DFT results

rVV10 run on C16H48Ge4Tl2P2 (space group P-1) (remark: doubtful: the cell isn't fully relaxed) finished: hole effective mass mh* harmonically averaged over directions = 6.244 m₀
HSE06+D3(BJ) run on C6H3Cl2NO2 (space group P21/m) (remark: doubtful) finished: hole effective mass mh* harmonically averaged over directions = 4.331 m₀